Simulation summary

Crystal; Symmetry; Theory; net magnetization [Bohr magnetons per atom]
LaZrZn7; R-3m, No. 166; r2SCAN; 0.00